| Compound | Symmetry | Functional | Refractive index at 589 nm in a direction 35° from the a axis | Refractive index (589 nm, 25° from c) | Refractive index n_b at 589 nm |
|---|---|---|---|---|---|
| YAlSe3 | Cm | r2SCAN+rVV10 shifted to the HSE06 gap | 2.69 | 2.72 | 2.80 |